Calculated properties

Crystal & Symmetry & Functional & Result \\
\hline
Eu5Si3 & I4/mcm, tetragonal & r2SCAN & shear modulus μ 26.7 GPa; modulus of elasticity in tension 65.4 GPa; Poisson coefficient 0.22; mass density 6.21 g cm⁻³; hydrostatic bulk modulus 38.5 GPa; universal anisotropy index A^U 0.44 \\
GdCuS2 & P21/c, monoclinic & r2SCAN & ratio of bulk modulus to shear modulus 1.90; vl 4.80 km/s; S-wave velocity VS 2.67 km/s; Debye velocity 2.97 km/s; Debye temperature 332 K; κ_min 0.79 W m⁻¹ K⁻¹ \\
C18H20 & P-1, triclinic & r2SCAN+rVV10 & mean net atomic charge of C from Bader analysis -0.03 e; mean net atomic charge of H from Bader analysis 0.02 e \\
Ca3InP & C2/m & r2SCAN+rVV10 & unscreened free-carrier plasma energy ħω_p 2.31 eV; minimum unscreened plasma energy over polarizations 0.54 eV; ħω of the lowest plasmon 11.35 eV; solar-weighted absorptance of an optically thick sample 57 %; T_vis of a 10 nm film 34 %; spectral width of the hyperbolic regime 0.59 eV \\
LaPdAuGe2 & I-4m2 & r2SCAN & theoretical Eg^SOC 0.00 eV \\
ordered ZrAs0.25P0.75 & R-3m, rhombohedral & r2SCAN & arsenic electric field gradient (Vzz) -0.35 ×10²¹ V/m²; EFG asymmetry parameter η at the As site 0.00; magnitude of e²qQ/h at the As site 2.63 MHz; highest NQR transition frequency for As 1.32 MHz \\
Ti5CuSb2 & I4/mcm, tetragonal & r2SCAN & 11 component of the elastic stiffness tensor in Voigt notation 236 GPa; 12 component of the elastic stiffness tensor in Voigt notation 81.6 GPa; 13 component of the elastic stiffness tensor in Voigt notation 66.9 GPa; 33 component of the elastic stiffness tensor in Voigt notation 204 GPa; 44 component of the elastic stiffness tensor in Voigt notation 41.4 GPa; 66 component of the elastic stiffness tensor in Voigt notation 85.1 GPa \\
Sr2Pd9Sn4 & P-3m1, trigonal & r2SCAN & plasma energy 4.86 eV; rms Fermi velocity ⟨v_F²⟩^(1/2) 6.35 ×10⁵ m/s; ρ0λ product 14.3 ×10⁻¹⁶ Ω m²; min. plasma freq. 3.36 eV; highest plasma frequency ωp in any direction 5.46 eV; ρ × λ (best axis) 11.5 ×10⁻¹⁶ Ω m² \\
Cs2CeCu3F12 & R-3m, rhombohedral & r2SCAN+U & magnitude of e²qQ/h at the Cu site 122 MHz; highest NQR transition frequency for Cu 61.1 MHz \\
BaMgAsH & P3m1, trigonal & HSE06 & theoretical Eg 2.46 eV \\
Ca2NiPd3 & R-3m, rhombohedral & r2SCAN & average QTAIM atomic volume of Ca 13.2 Å³; average QTAIM atomic volume of Ni 16.1 Å³; average QTAIM atomic volume of Pd 21.5 Å³ \\
Fr3AgF4 & Immm, orthorhombic & HSE06 & theoretical Eg 3.69 eV \\